Computed values

| Crystal | Symmetry | Theory | Remark | Formation energy per atom [eV atom⁻¹] |
|---|---|---|---|---|
| ordered MoS₁.₅Te₀.₅ | P3m1 | GGA-PBEsol | doubtful: it includes the strain energy of another functional's geometry | -0.74 |
| ordered In₀.₅Ga₀.₅S | R3m | r²SCAN+D4 | doubtful: it includes the strain energy of another functional's geometry | -0.74 |